Computed values

Calculations on a neutral Zr-on-Ti antisite (site 1 of 3) in Zr2Ti3NbN6 in Pm (24-atom cell, from the pure elements) with HSE06 (remark: doubtful: it includes the strain energy of another functional's geometry) yield a defect formation energy of -0.1 eV.
Calculations on a neutral Ge vacancy in Ni5Ge2 in Cccm (28-atom cell) with LDA yield a N(E) within ~0.4 eV of EF of 0.848 states/eV per atom.
With r2SCAN+D3(BJ)-ATM, we obtain for vanadium incorporated on the tellurium sublattice in Fr4TeO5 in I4 (site fraction 1/4) (remark: doubtful: the cell's symmetry or starting geometry may have kept it from a lower structure) a maximum spin magnetic moment on a single atom of 0.263 Bohr magnetons.
Calculations on a neutral vacancy on the nitrogen sublattice (V_N) (site 2 of 6) in Zr4Hf3CN6 in P1 (28-atom supercell, elemental reference states) with HSE06 (remark: doubtful: it includes the strain energy of another functional's geometry) yield a defect formation energy of 3.1 eV.
Calculations on In8Au2Ir2CaSr3 in Cm with HSE06 yield a N(E) within ~0.4 eV of EF of 0.382 states/eV per atom and an energy relative to the composition-weighted average of Sr2IrAuIn4 and Ca2IrAuIn4 in their Amm2 forms of -0.130 meV per atom.
Calculations on a (100) slab of Al5InAs6 in C2 (t_film = 6.1 Å) with r2SCAN yield a conduction band minimum below the vacuum level of 4.8 eV.
Calculations on magnesium incorporated on the sodium sublattice (Mg_Na) in disodium trithiocarbonate in C2/c (site fraction 1/12) with r2SCAN yield a substitutional energy of 0.5 eV.
Calculations on Ag substituting for Cd (site 1 of 2) in Mg2BeCdS4 in R3m (1 in 6) with r2SCAN yield a substitutional energy of 2.1 eV.
With r2SCAN+D3(BJ), we obtain for a neutral vacancy on the strontium sublattice (V_Sr) in PdIrSr2O6 in P-1 (30-atom host supercell) a N(E) within ~0.4 eV of EF of 0.348 states/eV per atom, a near-EF spin polarization of 52.14 %, a total spin magnetic moment of the cell of 6.988 Bohr magnetons and a maximum spin magnetic moment on a single atom of 0.992 Bohr magnetons.
Calculations on a (010) slab of Sn6Au2NiPd in P21/c (t_film = 9.6 Å) with HSE06 (remark: doubtful: it includes the strain energy of another functional's geometry) yield a surface energy γ of 0.7 J/m^2.
Calculations on the (100) surface of Pu2Ni2In in P4/mbm (3.5 Å film) with PBEsol+SOC (remark: not the ground state) yield a net magnetic moment μ of 2.1 μB per atom.
Calculations on a neutral strontium antisite on the calcium site (Sr_Ca) (site 3 of 3) in ordered Sr0.25Ca0.75Ag in Pmm2 (32-atom supercell, elemental reference states) with PBEsol yield a defect formation energy of 0.1 eV.